AgAuGeO2 in No. 15; DFT (r2SCAN) (remark: doubtful); harmonic average of the effective mass of holes over crystal directions: 0.471 m_0
SiGeO4 in P2221, 4 + 4 superlattice; MS0; harmonic average of the effective mass of holes over crystal directions: 4.314 m_0
NaLiSc2S4 in P3m1, 2 + 2 superlattice; DFT-PBEsol; harmonic average of the effective mass of holes over crystal directions: 0.491 m_0; median photon energy of the optical transitions: 4.902 eV
ordered AlSb0.5As0.5 in No. 113, 2 + 2 superlattice; DFT-PBEsol; harmonic average of the effective mass of holes over crystal directions: 0.390 m_0; shear modulus (VRH average): 20.69 GPa; polycrystalline Young's modulus (Hill): 55.33 GPa; median photon energy of the optical transitions: 3.792 eV; Poisson's ratio from the Hill-averaged bulk and shear moduli: 0.337; empirical Vickers hardness estimate: 3.124 GPa
A-type Lu2O3 in P-3m1; DFT-PBEsol; harmonic average of the effective mass of holes over crystal directions: 0.847 m_0
CsRbH2Te2 in P21/m, 2 + 2 superlattice; hybrid DFT (HSE06); harmonic average of the effective mass of holes over crystal directions: 0.856 m_0
3C-GeC; GFN1-xTB (tight binding); harmonic average of the effective mass of holes over crystal directions: 0.433 m_0
ZrGeO4 in Cmmm; DFT (r2SCAN); harmonic average of the effective mass of holes over crystal directions: 1.709 m_0